Simulation summary

| compound | space group | theory | atomic volume [A^3/atom] |
|---|---|---|---|
| orthorhombic La3Ga4 | Immm, orthorhombic | PET-MAD-S 1.6 (machine-learned potential) | 26.3 |
| orthorhombic YGe2 | Fddd, orthorhombic | MACE-MPA-0 (machine-learned potential) | 21.9 |
| hexagonal Mg2Ge (magnesium germanide) | P-62m, hexagonal | PBEsol | 19.8 |
| orthorhombic Ba6ScAl3O12 | Amm2, orthorhombic | SevenNet-0 (machine-learned potential) | 15.7 |